## cubic InAu$_{3}$ (Pm$\bar{3}$m)
DFT (PBEsol) results
N(E) within ~0.2 eV of E$_{F}$: 0.314 states/eV per atom
Fermi-surface average of v$_{F}$: 11.61 10⁵ m/s

## tetragonal WSeO$_{6}$ (P4mm), at the lattice parameters of WMoO$_{6}$
DFT (LDA) results
remark: doubtful
N(E) within ~0.2 eV of E$_{F}$: 0.355 states/eV per atom

## Ru3Co (P-6m2)
DFT (r2SCAN) results
N(E) within ~0.2 eV of E$_{F}$: 0.836 states/eV per atom
Fermi-surface average of v$_{F}$: 4.949 10⁵ m/s
degree of spin polarisation around E$_{F}$: -18.46 %
largest atomic spin magnetic moment: 1.770 μB

## half-Heusler BiPtLu
DFT (PBEsol) results
N(E) within ~0.2 eV of E$_{F}$: 0.068 states/eV per atom

## orthorhombic SnCoCuPd (Pmm2)
DFT (PBEsol) results
N(E) within ~0.2 eV of E$_{F}$: 0.920 states/eV per atom
degree of spin polarisation around E$_{F}$: -49.11 %
largest atomic spin magnetic moment: 0.960 μB

## hexagonal NbZnLi$_{2}$O$_{4}$ (P$\bar{6}$m2)
DFT (r2SCAN) results
N(E) within ~0.2 eV of E$_{F}$: 0.053 states/eV per atom

## rock-salt tin antimonide (Fm$\bar{3}$m)
DFT (PBEsol) results
N(E) within ~0.2 eV of E$_{F}$: 0.446 states/eV per atom
Fermi-surface average of v$_{F}$: 13.61 10⁵ m/s

## Ni3Fe (Fm-3m)
DFT (PBE) results
remark: doubtful
N(E) within ~0.2 eV of E$_{F}$: 0.991 states/eV per atom
degree of spin polarisation around E$_{F}$: -59.21 %

## tetragonal RuHfPb$_{2}$O$_{6}$ (I4/m)
DFT (PBE) results
N(E) within ~0.2 eV of E$_{F}$: 0.289 states/eV per atom
degree of spin polarisation around E$_{F}$: -95.81 %
largest atomic spin magnetic moment: 1.044 μB

## hexagonal TiNb$_{2}$C (P6$_{3}$/mmc)
DFT (PBE) results
N(E) within ~0.2 eV of E$_{F}$: 1.180 states/eV per atom

## BiRuFe2O6 (R3)
WC results
N(E) within ~0.2 eV of E$_{F}$: 0.513 states/eV per atom
degree of spin polarisation around E$_{F}$: -89.24 %
largest atomic spin magnetic moment: 3.430 μB

## B2 TiRu (Pm-3m), -0.8% biaxial strain in the (001) plane
DFT (PBE) results
N(E) within ~0.2 eV of E$_{F}$: 0.258 states/eV per atom
Fermi-surface average of v$_{F}$: 7.125 10⁵ m/s
strain energy: 3.144 meV/atom
⟨σ$_{∥}$⟩ (tension positive): -3.790 GPa

## tetragonal Cu$_{2}$Zn (I4/mmm), (001) in-plane biaxial strain of +2%
DFT (PBE) results
N(E) within ~0.2 eV of E$_{F}$: 0.301 states/eV per atom
Fermi-surface average of v$_{F}$: 11.49 10⁵ m/s
⟨σ$_{∥}$⟩ (tension positive): 0.278 GPa

## Fe2CTe (Pmc21)
SCAN results
N(E) within ~0.2 eV of E$_{F}$: 0.383 states/eV per atom
degree of spin polarisation around E$_{F}$: -2.08 %
largest atomic spin magnetic moment: 1.111 μB

## rock-salt AgF (Fm-3m)
PW91 results
remark: doubtful
N(E) within ~0.2 eV of E$_{F}$: 0.149 states/eV per atom

## tetragonal PtOS (P4/nmm)
DFT (PBE) results
N(E) within ~0.2 eV of E$_{F}$: 0.520 states/eV per atom